RPBE//r²SCAN+rVV10 gives the reaction 2 N(surface) + 3/2 O2(g) → 3 O(surface) + N2(g) on initially clean beta-Si3N4(10-10) with 3 O substituted for 2 N at each of 2.3 × 10¹⁴ sites/cm² (1.32 nm² surface cell) (remark: not checked against measurements; a rebuilt layer, which a real surface needn't reach) a mean reaction energy (from zero up to this coverage) of -12.03 eV. DFT-r2SCAN predicts that an extra Cu atom in amorphous GeSe (charge 0, mean over cells' lowest sites) (remark: not checked against measurements; a learned potential made the glass; charge or spin leaves the guest in some cells; an electronic state is unsure) has a solution energy (against bulk Cu) of 0.14 eV and a solution energy (against a free Cu atom) of -3.75 eV. PBE0-D3(BJ)//ωB97X-D3(BJ) gives the gas-phase dissociative ionization e⁻ + SiCl2(PMe3) → SiCl2⁺ + PMe3 + 2 e⁻ (remark: not checked against measurements) a thermochemical threshold energy at 0 K of 10.75 eV. DFT-r2SCAN predicts that an O atom (bonded to 4 In; 2.29 Å from the defect) at an O vacancy (charge +2; the missing O was bonded to 4 In and 1 Ga; nearest metals Ga at 2.2 Å, In at 2.2 Å, In at 2.4 Å, In at 2.5 Å and In at 2.6 Å) in a-InGaO (In:Ga = 3:1) (remark: such values missed their lab check; a learned potential made the glass; includes a lasting rearrangement of the glass) has a quadrupole coupling C_Q of ¹⁷O of 0.57 MHz and a field-gradient asymmetry η of 0.44.